Calculated properties

1. γ-Ca<sub>2</sub>SiO<sub>4</sub>, La<sub>Ca</sub> center, site 4c at 0.22 0.25 0.49, in the growth that favours it most: r²SCAN with HSE06 band edges (remark: further charges may be stable) formation energy with the Fermi level at midgap -0.99 eV